Simulation summary

Crystal, Symmetry, Case, Method, Remark, Result
CuC4N2H4Cl2, C2/m, "sheet, 1 layer", r2SCAN+D3(BJ)-ATM, -, electron affinity χ 4.6 eV
Pt3Ni4, "R3m, No. 160", "Fe_Ni (site 3 of 4), 25% Fe substitution", PBEsol, -, a-axis lattice constant 2.660 Å; unit cell dimension c 44.03 Å; mean dopant–neighbour distance over the 12 closest atoms 2.551 Å; volumetric strain based on volume per atom 0.897 %
Ca2PbI6, "P-31m, No. 162", "2D slab, 3 layers thick", HSE06+D3, -, computed band gap 4.1 eV
(110)-oriented MgNi2Al surface, "Fm-3m, No. 225", slab thickness = 10.3 Å, r²SCAN, -, E_vac − EF 4.3 eV
Ca2LaCu4Ga2, C2/m, "(001) surface, 16.1 Å film", HSE06, -, E_vac − EF 2.7 eV
Mg2Pb5Se7, "P-1, No. 2", -, HSE06, -, computed max. energy gap near EF 1.057 eV; computed ε(lowest unoccupied) − ε(highest occupied) 1.057 eV
BaSc2ZrO6, "Pmn21, No. 31", "La_Ba, 1 out of 4", r2SCAN+rVV10, -, computed max. energy gap near EF 4.115 eV; computed ε(lowest unoccupied) − ε(highest occupied) 0.000 eV
BaSr3Mg4Ag4, "Amm2, No. 38", -, r²SCAN, -, "density of states within about 0.4 eV of the Fermi energy 0.602 states/eV per atom; E_mix (ref. BaMgAg and SrMgAg, both I4/mmm) 2.163 meV atom⁻¹"
Bi4As3, "R-3m, No. 166", "Pb_Bi (3-fold site), 1 out of 16", BEEF-vdW, doubtful: it includes the strain energy of another functional's geometry, energy of substitution -0.2 eV
Ba3MgAg2, "P4/mmm, No. 123", -, MN15-L, -, density of states within about 0.4 eV of the Fermi energy 0.997 states/eV per atom
SrHf15C16, "Im-3m, No. 229", -, r²SCAN, -, density of states within about 0.4 eV of the Fermi energy 0.215 states/eV per atom
InAl3PAs3, "P3m1, No. 156", "neutral Vac_Al (site 1 of 3), 32-atom cell, μi = μi(pure element)", r²SCAN, -, defect formation enthalpy ΔHf 4.6 eV
In4NP2As, Cm, "(010) surface, 10.1 Å film", r²SCAN, -, surface energy σ 0.6 J m-2
La2YScO6, "P21/c, No. 14", -, HSE06, doubtful: it includes the strain energy of another functional's geometry, "E_mix (ref. LaScO3 and LaYO3, both Pnma) 11.43 meV atom⁻¹"
Y9CuPd23Au3, "Cm, No. 8", -, PBEsol, -, a-axis lattice constant 9.103 Å; unit-cell parameter b 15.92 Å; unit cell dimension c 9.249 Å
Li3AcBi2, P-3m1, "(11-20) surface, 4.8 Å film", PBEsol, -, surface energy σ 0.6 J m-2
ZrW4Mo5, P4/mmm, "(101) surface, 9.3 Å film", PBEsol, -, surface energy σ 3.6 J m-2
Al2PAs, "P-4m2, No. 115", -, r²SCAN, -, computed max. energy gap near EF 1.578 eV; computed ε(lowest unoccupied) − ε(highest occupied) 1.578 eV
Ga2AlN2As, P3m1, "Si substituting for Al (3-fold site), 1 in 6", PBEsol, -, energy of substitution 2.6 eV
Fe7PtNi6, P4/mmm, "Mn substituting for Fe (site 1 of 4), 14.3% Mn", HSE06, doubtful: it relaxed to a cell whose proportions differ from the given one's by over 8%, density of states within about 0.4 eV of the Fermi energy 0.318 states/eV per atom; spin polarization near the Fermi level -28.46 %; total spin magnetic moment of the cell 29.3 μ_B; largest local spin magnetic moment μ_spin 4.173 μ_B
SrRu2GeAs, "I4mm, No. 107", "neutral Vac_Sr, 25-atom cell, μi = μi(pure element)", PBEsol, -, defect formation enthalpy ΔHf 3.8 eV
InBP2, "P3m1, No. 156", -, r2SCAN+SOC, doubtful: it includes the strain energy of another functional's geometry, formation energy from the elements 0.1 eV/atom
RuFeIr4, Pmmm, "neutral Ir vacancy (next to 1 Fe, 7 Ir and 4 Ru), 36-atom cell, from the pure elements", r²SCAN, -, defect formation enthalpy ΔHf 2.2 eV
Pu3Ga, Pm-3m, "(311) surface, 4.0 Å film", LDA, not the ground state, density of states within about 0.2 eV of the Fermi energy 4.760 states/eV per atom; spin polarization near the Fermi level 75.38 %; largest local spin magnetic moment μ_spin 5.133 μ_B